{"formula": "a shorted capacitor of wurtzite Al0.67Sc0.33N (0001) between Pt(111) electrodes", "case": "8 cation planes thick, ordered alloy with zigzag chains of the rarer cation, fcc Pt strained to fit the film, abrupt single-domain model, polarized from bottom to top, with one N vacancy in the outermost layer at the top interface, one per 55 Å², neutral cell", "xc": "PBEsol on r2SCAN+rVV10 geometries", "remark": "not checked against measurements", "VFE (uncorrected, relative to N₂ at 0 K) [eV]": 1.79}
{"formula": "a shorted capacitor of polar (Pca21) Hf0.5Zr0.5O2 (111) between Ir(111) electrodes", "case": "6 cation planes thick, ordered alloy, fcc Ir strained to fit the film, abrupt single-domain model, polarization counted from cubic fluorite, polarized from bottom to top, with one O vacancy just under cation plane 6 from the bottom (by its place in the cubic fluorite), on a site that is threefold in the bulk, one per 45 Å², neutral cell", "xc": "PBEsol with a finer k-mesh on r2SCAN+rVV10 geometries", "remark": "not checked against measurements; the vacancy moved to another sort of site, and these values are for that one", "VFE (uncorrected, relative to O₂ at 0 K) [eV]": 3.14}
{"formula": "zero-bias junction of w-AlN(0001) with O-terminated RuO₂(101) on both sides", "case": "8 cation planes thick, rutile RuO2 strained to fit the film, single domain, polarized from bottom to top, with one N vacancy in the outermost layer at the top interface, one per 50 Å², neutral cell", "xc": "PBEsol with a finer k-mesh on r2SCAN+rVV10 geometries", "remark": "not checked against measurements; an electrode reconstructed", "VFE (uncorrected, relative to N₂ at 0 K) [eV]": 3.83}
{"formula": "zero-bias junction of w-Al₀.₆₇Sc₀.₃₃N(0001) with Si-terminated CoSi₂(111) on both sides", "case": "8 cation planes thick, ordered alloy with zigzag chains of the rarer cation, fluorite-type CoSi2 strained to fit the film, abrupt single-domain model, polarized from bottom to top, with one N vacancy in the outermost layer at the top interface, one per 83 Å², neutral cell", "xc": "PBEsol on r2SCAN+rVV10 geometries", "remark": "not checked against measurements; an electrode reconstructed", "VFE (uncorrected, relative to N₂ at 0 K) [eV]": 3.31}